Formula  Symmetry  Case  Theory  Result
Cs2In2SiSe6  I4/mcm  (100) surface  r2SCAN+rVV10  specific surface energy 0.2 J m-2
barium ruthenium copper phosphide Ba₂Ru₂Cu₄P₅  P4/mmm, no. 123  -  r²SCAN  total magnetic moment per atom 0.0 Bohr magnetons per atom
Tm2SnS4  Fd-3m  (111) surface  r²SCAN  r2SCAN E_ads(H₂, molecular) -0.23 eV
lanthanum tungsten oxide La₂WO₆  Ccce, no. 68  -  r²SCAN  mass per unit volume 6.84 g/cc; E_compound − E_competing phases 17 meV atom⁻¹; cohesive energy of the solid 6.91 eV per atom